First-principles data

LaRu2AlO6 (Pmn21) | DFT-HSE06 | near-Fermi-level density of states (DOS, window half-width ≈ 0.4 eV): 0.270 states/eV per atom
Hf2Pt2InSb (I-42d) | mBEEF (remark: doubtful: it includes the strain energy of another functional's geometry) | formation energy per atom: -1.11 eV atom⁻¹